First-principles data

formula  system  functional  remark  result
N at the Σ3 (111)[1-10] symmetric tilt grain boundary (coherent twin) in fcc Ir  1.3 solute atoms per nm²  DFT-PBEsol  the same calculation in r2SCAN missed its lab check  segregation energy at the most stable site, relative to the most stable site in bulk Ir (negative = bound) -0.08 eV
diffusion of Zn along the coincidence interface between Ir(111) and Ti-terminated TiN(111)  16:13 lattice match, 13.9° rotation, strains of 0.8% and 0.8% in TiN  RPBE  the same calculation in r2SCAN missed its lab check; an idealized interface; metastable, as the host can rebuild around the defect  E_seg relative to the most stable bulk Ir site (negative = bound) -0.19 eV